Simulation summary

[HSE06] monoclinic hafnium(IV) oxide, defect pair of a H interstitial and Nb incorporated on the Hf sublattice (H_i–Nb_Hf), charge +1, spin 1/2, about C1 symmetry, nucleus: Hf with 7 O at 2.04 to 2.24 Å, 3.41 Å from the atom with the most spin (remark: hardly checked against measurements for such a metal; the isotropic part lacks core polarization): ¹⁷⁷Hf A-tensor eigenvalue of smallest magnitude = 7.75 MHz, ¹⁷⁷Hf A-tensor eigenvalue of intermediate magnitude = 8.12 MHz, ¹⁷⁷Hf principal hyperfine coupling constant (largest in magnitude) = 8.70 MHz
[HSE06] ordered Hf0.5Zr0.5O2 (Pc), defect pair of Y incorporated on the Zr sublattice and Ta incorporated on the Hf sublattice (Y_Zr–Ta_Hf), polar orthorhombic phase, Hf and Zr in alternate (001) planes, charge +1, spin 1/2, about C1 symmetry, nucleus: Hf with 7 O at 2.09 to 2.26 Å, 2.11 Å from the atom with the most spin (remark: a lower, rearranged state exists; the isotropic part lacks core polarization): ¹⁷⁷Hf A-tensor eigenvalue of smallest magnitude = -18.3 MHz, ¹⁷⁷Hf A-tensor eigenvalue of intermediate magnitude = -18.6 MHz, ¹⁷⁷Hf principal hyperfine coupling constant (largest in magnitude) = -20.3 MHz